Simulation summary

r2SCAN on HSE06 geometries predicts that the V_Ga–Be_Ga pair in wurtzite GaN (charge -2, spin 1, about C1 symmetry, nucleus: Ga with 4 N at 1.93 to 1.97 Å, 1.93 Å from the atom with the most spin) has a ⁶⁹Ga quadrupole coupling constant of -11.8 MHz and an integrated spin magnetization in the atom's Voronoi volume of -0.004 electrons.